rev-vdW-DF2 run on the reaction SiOCH(CH2N(CH3)2)(CH3)* → dmap* + Si* on Si-terminated NiSi2(111), dmap: 1-dimethylamino-2-propoxide (remark: this method missed its lab check; no saddle was found on the path) finished: peak energy of the proposed reaction pathway with respect to the adsorbed reactant = 0.11 eV
transition-state theory on rev-vdW-DF2//r²SCAN+rVV10 run on clean Ru(0001), (1-ethyl-1,4-cyclohexadiene)(ethylbenzene)ruthenium adsorbed on a full inhibitor layer of trimethoxy(propyl)silane (bound by Si(nPr)(OMe)3 → SiC6H15O3* + ½ H2; 1.9 per nm²), less one molecule per cell,, A = 1.57 nm², P = 10 Pa (remark: not checked against measurements; with estimated vibrations) finished: log₁₀ of the equilibrium fractional surface coverage of the undissociated molecule at 250 °C, reactions excluded = -0.7
HSE06 on r²SCAN+rVV10 geometries run on free-standing (001) slab of polar orthorhombic (Pca21) HfO2 with 8 cation layers, polar along c, each face carrying 2 H2O per 26 Å² cell, with 1 H⁺ fewer on the positive face and 1 more on the negative face (remark: not checked against measurements; sensitive to the arrangement of H; the k-mesh can miss a band edge) finished: electron affinity from the bulk CBM at the positive polar surface = 0.79 eV, bulk-based EA of the negatively polarized surface = -0.30 eV
r²SCAN+rVV10 run on hydroxylated α-cristobalite SiO2(101) (single silanols, 4.9 OH/nm²), C atom (in a molecule with no bond to the surface; bonded to 2 H, C and P) of intact adsorbed BuPO3H2, coverage 0.61 × 10¹⁴ cm⁻² finished: d(C–H) = 1.09 angstrom, carbon–carbon bond length = 1.53 angstrom, d(C–P) = 1.79 angstrom, z − z(top heavy atom of the adsorbate-free surface) = 3.5 angstrom
PBEsol run on polar Pca2₁ HfO2 containing Al on 6.25% of cation sites together with compensating O-site vacancies on 1.56% of O sites, uniform switching through the tetragonal structure, (001) film, ε_biax = +2%, one quasirandom Hf30Al2O63 cell (remark: not checked against measurements; the tetragonal structure is no minimum here, so the path may pass by others) finished: barrier height for polarization switching = 30.6 meV per formula unit, end-point energy difference of the switching path (final minus initial) at fixed dopant arrangement = 29.1 meV per formula unit, spontaneous polarization P_s (half the switched charge along c) = 37.1 μC/cm2
harmonic transition-state theory on RPBE//rev-vdW-DF2 run on surface reaction CH3CH2OH_ads → CH2CH2OH_ads + H_ads on Mo(110) with 10.7 × 10¹⁴ cm⁻² of preadsorbed F, periodic surface cell of 1.12 square nanometres (remark: the layer has a lower arrangement that the search missed; the layer rearranges into a higher form than its reference, and a lower one may exist; any barrier to entering the layer is left out) finished: log₁₀ of the reaction probability per gas-surface collision at 300 °C, without blocking by the layer = -12.3
r2SCAN run on c-Si, Ti(i), most stable geometry for each charge state finished: min eig(P_ij), elastic dipole tensor, q = +2, E_F − E_VBM = 0 (positive for expansion) = 6.2 eV, intermediate principal value of the force dipole tensor (elastic dipole, positive for dilation of the crystal) in the +2 charge state, E_F at the valence band top = 6.2 eV, largest eigenvalue of the defect force-dipole tensor at charge +2, with the Fermi level at the valence band edge (positive when the defect expands the lattice) = 6.5 eV
r²SCAN ΔSCF on r²SCAN+rVV10 geometries run on pristine RuAl (110) facet, surface Ru atom (bonded to 6 Al and 4 Ru, and to 2 C of the adsorbate; 0.2 Å above the adsorbate-free surface's top heavy atom; one of 2 alike) beside intact adsorbed CpH, coverage 1.00 × 10¹⁴ cm⁻² (remark: its lab check passed, but had no case like this) finished: Ru 3d5/2 core-level shift with respect to the substrate line = 0.30 eV, initial-state term of ΔE_B(Ru 3d5/2) relative to the substrate line = 0.27 eV, final-state (screening) contribution to the Ru 3d5/2 binding energy shift from the substrate line = 0.03 eV
rev-vdW-DF2 run on gaseous Y(C11H20NO2)3 (C11H20NO2 has SMILES COCCN=C(C)C=C([O-])C(C)(C)C), from the crystal with space group P-1, 2 formula units per primitive cell, hypothetical packing copied from the Er analogue finished: molecular dipole moment = 2.95 D, average Y-O bond distance = 2.298 angstrom, average Y-N bond distance = 2.478 angstrom
ωB97M-V with measured sublimation enthalpies and rev-vdW-DF2's formation energy of the solid run on reaction CoH(PF3)4(g) + 2 SiH4(g) → CoSi2(s) + 4 PF3(g) + 9/2 H2(g) (remark: this method missed its lab check) finished: Δ_rH(298 K) = -0.92 eV
transition-state theory on r²SCAN+rVV10 run on non-crystalline InGaZnO4, reaction In-O + H2O → In-OH + H-O of one molecule with one In-O bond, at one 2.09 Å bond picked as typical, with the attacked In bonded to 5 O, and the leaving O to 1 Ga, 1 Zn and 1 In at angles of 102° and 137° to the bond (remark: not checked against measurements; a learned potential made the glass; other bonds change too; may be several orders of magnitude too high; the search is unsure in glasses with a metal; includes the molecule's move from another atom, where it may react more easily; rough, as the saddle's unstable mode wasn't resolved; the attacked bond doesn't fully break; no tunnelling or back reaction) finished: log₁₀ of the elementary-step rate constant in s⁻¹ once the molecule has reached the bond, at 25 °C = -12.2
r2SCAN run on amorphous 2:1:2 indium-gallium-zinc oxide, O atom (bonded to 3 In and 1 Zn; 3.81 Å from the defect) at an O vacancy (charge 0; the missing O was bonded to 3 In and 1 Ga; nearest metals Ga at 1.6 Å, In at 1.9 Å, In at 2.4 Å, In at 2.4 Å and Ga at 3.5 Å) (remark: such values missed their lab check; a learned potential made the glass) finished: NQCC C_Q for ¹⁷O = -1.68 MHz, asymmetry parameter of the nuclear quadrupole interaction = 0.77
transition-state theory on ωB97M-V//r²SCAN+rVV10 run on non-crystalline Al2O3 with 7.2 surface OH groups per square nanometer, reaction C3H9Si* + H2 → C3H10Si + H* at a full inhibitor layer of (diethylamino)trimethylsilane (bound by SiMe3(NEt2) + H* → SiC3H9* + C4H11N; 2.7 per nm²), A = 1.11 nm², P = 10 Pa (remark: r2SCAN+rVV10 missed its lab check on layers' densities and losses; one patch of a glass that a learned potential made; the slab has a lower form; with estimated vibrations) finished: log10 k_fwd (k_fwd in s⁻¹, adsorbed reactant) at 250 °C = -12.3
harmonic transition-state theory on optB88-vdW//rev-vdW-DF2 run on splitting of chemisorbed Al(CH3) into a aluminum adatom and adsorbed CH3 on RhAl(110) with a mixed aluminum/rhodium termination (remark: the same calculation in rev-vdW-DF2 missed its lab check on barriers) finished: lg(k_fwd/s⁻¹) at 200 °C = -3.1, lg(k_fwd/s⁻¹) at 300 °C = -0.4, lg(k_fwd/s⁻¹) at 400 °C = 1.4, lg(k_rev/s⁻¹) at 300 °C, site-normalised, unit coverages = 9.2
r²SCAN+rVV10 run on free-standing (111) slab of polar orthorhombic (Pca21) Hf0.5Zr0.5O2 with 5 cation layers, polar c axis, layer-by-layer Hf/Zr ordering, 5 adsorbed H2O per face per 45 Å² surface unit cell (remark: not checked against measurements) finished: relaxation of the metal-layer spacing d_1,2 compared with the bulk crystal (first layer on the positive side of the polarization) = 0.8 %, relaxation of the metal-layer spacing d_2,3 compared with the bulk crystal (first layer on the positive side of the polarization) = 0.7 %, relaxation of the metal-layer spacing d_3,4 compared with the bulk crystal (first layer on the positive side of the polarization) = 0.6 %, relaxation of the metal-layer spacing d_4,5 compared with the bulk crystal (first layer on the positive side of the polarization) = 0.6 %
transition-state theory on r²SCAN+rVV10 run on amorphous Si3N4 with 4.3 NH2 and 4.3 NH per nm², reaction N-H* + HfCp(NMe2)3 → N-Hf(C5H5)(NMe2)2* + HNMe2 (HfCp(NMe2)3 = (cyclopentadienyl)tris(dimethylamido)hafnium) at a full inhibitor layer of benzenethiol (bound by PhSH + NH2* → C6H5S* + NH3; 3.4 per nm²), less one molecule per cell,, 1.16 nm² cell, gas at 10 Pa (remark: not checked against measurements; its edge-sharing tetrahedra may be unusually reactive; one patch of a glass that a learned potential made; the slab has a lower form; with estimated vibrations) finished: log10(net TOF / s⁻¹) at 150 °C, without competing reactions = -16.2, log10(net TOF / s⁻¹) at 250 °C, without competing reactions = -14.1, log10(net TOF / s⁻¹) at 350 °C, without competing reactions = -12.7
HSE06 run on zincite (ZnO), N(O), charge +1, spin 1, about C1 symmetry, nucleus: Zn with 3 O at 1.92 Å and 1 N at 2.19 Å, 2.19 Å from the atom with the most spin, mean of 2 alike (remark: this charge is never the stable one) finished: eQV_zz/h (⁶⁷Zn) = 47.2 MHz, nuclear quadrupole coupling asymmetry η = 0.07, atomic spin population (Voronoi partitioning) = 0.051 electrons, s-orbital spin population in the atom's PAW sphere = -0.011 electrons, local p-channel spin population (PAW-sphere projection) = 0.015 electrons, N_d↑ − N_d↓ in the atom's PAW sphere = 0.042 electrons
transition-state theory on r²SCAN+rVV10 run on Ir self-adatom on Ir(111) with 25 at.% Mg in the outermost layer (remark: not checked against measurements; the added element's arrangement is assumed) finished: adatom hop rate per path along the easy diffusion direction at 25 °C = 2e-10 s⁻¹, adatom hop rate per path along the easy diffusion direction at 100 °C = 5.5e-06 s⁻¹, adatom hop rate per path along the easy diffusion direction at 250 °C = 0.62 s⁻¹, adatom hop rate per path along the easy diffusion direction at 400 °C = 400 s⁻¹
r²SCAN with HSE06 band edges run on ferroelectric orthorhombic ZrO2, Se(O), Wyckoff 4a site, coordinated by 3 Zr and 1 O, mean neighbour distance 2.23 Å (remark: the host's gap may be too narrow; the carriers probably lie mostly on the host's atoms) finished: (+2/0) charge transition level above the VBM = 2.04 eV, (+2/0) charge transition level below the CBM = 3.46 eV
r2SCAN run on GaAs (F-43m) at a substitutional Zn doping level of 6.9×10²⁰ cm⁻³ (Ga-site dopant fraction x = 3.12%), neutral dopants on a regular lattice, r2SCAN cell of the dopant-free crystal, SOC off (remark: the same calculation in HSE06 missed its lab check) finished: upward shift of the absorption onset energy = 0.397 eV, hole Drude effective mass = 0.412 m0, unscreened Drude plasma energy = 1.52 eV
rev-vdW-DF2 run on decomposition of surface-bound CHCHCHC to surface-bound CCHCHC and hydrogen adatom on Rh(211) finished: stretched C-H bond length in the TS geometry (bond breaking) = 1.59 angstrom, magnitude of the TS imaginary frequency with the slab atoms held fixed = 791 cm-1, transition-state net Bader charge of the adsorbate = -0.60 e, ZPE difference between transition state and initial state = -0.15 eV
r2SCAN run on HfAg (P4/nmm) finished: a-axis length = 3.424 angstrom, cell length c = 6.592 angstrom
r2SCAN run on crystalline silicon (Fd-3m) doped to 1.5×10²¹ cm⁻³ with substitutional tin (3.12 atomic percent), neutral dopants on a regular lattice, r2SCAN cell of the dopant-free crystal, SOC off (remark: not checked against measurements) finished: number of delocalized host-band carriers per dopant atom = 0.00
r²SCAN+rVV10 with HSE06 band edges + a hydrogenic model with r²SCAN's band mass run on cadmoselite (CdSe), Sb(Cd), dopant-favourable growth limit, (Δμ_Sb, Δμ_Cd) = (0, -0.97) eV with respect to the elements (remark: not checked against measurements) finished: defect formation energy at the valence band maximum (q = 0) = 1.58 eV